Simulation summary

compound	symmetry	functional	remark	incompressibility [GPa]
WFe2Al	Fm-3m	PBE	not the ground state	240